Computed values

| Formula | System | Theory | Remark | Initial-state Bader charge of S (no core hole) [e] | Bader charge of S with the core hole (hole charge included) [e] | Bader electrons gained by the adsorbate upon core-hole creation (overestimates the charge transfer) |
|---|---|---|---|---|---|---|
| Mo(110), with half a layer of O in threefold hollows (2×1) | S atom (in F3S; bonded to 3 F, and to O of the surface) of reacted SF6 (split into F3S (on O) and 3 × F (on Mo)), coverage 0.89 per nm² | r2SCAN on r2SCAN+rVV10 geometries | other products may be lower | 2.52 | 1.80 | 1.13 |